* CrSbS4 [C2/m]: r2SCAN+rVV10 magnetization M 0.00 μB per atom